DFT results

Task: estimate the r2SCAN meta-GGA result for SrMg2O3 (space group Cmc21).
Answer: cell volume per atom 14.3 Å³/atom

Task: estimate the r²SCAN+U result for Sr2La2CoW2O12 (space group R-3m).
Answer: cell volume per atom 12.7 Å³/atom